Computed values

Calculations on an Au_{Al} center in AlN (charge +1, spin 3/2, about C3v symmetry, nucleus: N with 3 Al at 1.89 to 1.90 Å and 1 Au at 2.12 Å, 2.12 Å from the atom with the most spin) with HSE06 yield an a_iso(¹⁴N) of 5.87 MHz, a ¹⁴N anisotropic hyperfine constant b (A∥ = a + 2b) of 5.69 MHz, a ¹⁴N NQCC of 4.07 MHz, a η of 0.00, an integrated spin magnetization in the atom's Voronoi volume of 0.418 electrons and a s-orbital spin population in the atom's PAW sphere of 0.012 electrons.